{"compound": "Al_In defect near the interface between amorphous HfO2 and the amorphous In3GaZn2O8 beneath it", "system": "3.3 Å into the amorphous In3GaZn2O8 from interface 1", "method": "r2SCAN meta-GGA", "remark": "one site in one model; one charge is only metastable; the glass itself may hold the carrier; the same calculation in HSE06 missed its lab check", "trap energy E_T − E_V for the +1/0 transition, with respect to the a-In3GaZn2O8 valence band [eV]": -0.61}
{"compound": "an O vacancy with added S near the interface of amorphous Al2O3 on amorphous In3GaZn2O8", "system": "0.4 Å into the amorphous In3GaZn2O8 from interface 1", "method": "r2SCAN meta-GGA", "remark": "one site in one model; one charge is only metastable; the glass itself may hold the carrier; the passivant doesn't stay bonded at the defect; includes a wider rearrangement of the stack; an unsure charge correction; the same calculation in HSE06 missed its lab check", "trap energy E_T − E_V for the +4/+3 transition, with respect to the a-In3GaZn2O8 valence band [eV]": 1.46}